First-principles data

crystal  symmetry  theory  result
LiMg2NpO6  R3, No. 146  r2SCAN shifted to the HSE06 gap+SOC  refractive index for 589 nm light polarised normal to the c axis 2.15; index of refraction along c at a wavelength of 589 nm 2.10
CdMg4S5  P3m1, No. 156  r2SCAN+SOC  spin-splitting energy ΔE (VB) 0.00 meV; conduction-band spin splitting 0.00 meV
P6Ra3Si4  P21/m, No. 11  r2SCAN+rVV10  nearest-neighbour Si–P distance 2.24 Å; nearest-neighbour Ra–P distance 3.25 Å
Au4SbSn  P1, No. 1  r²SCAN  stiffness matrix element C45 0.0 GPa; stiffness matrix element C46 0.1 GPa; stiffness matrix element C56 -4.9 GPa
H2Na3O6Pu  Fdd2, No. 43  r²SCAN  ΔE_hull 0.0 meV/atom; atomization energy per atom 4.30 eV/atom; crystallographic density Dx 4.54 g/cm3; formation energy per atom including spin-orbit coupling -1.999 eV/atom
In3SbTe2 (IST)  P-3m1, No. 164  HSE  computed band gap 0.00 eV
O6PbRe2  R-3m, No. 166  HSE  maximum magnitude of the atomic-sphere moment μ(Re) 0.69 Bohr magnetons
Ba2In3Pd4Sb  P-4m2, No. 115  r²SCAN  crystallographic density Dx 7.84 g/cm3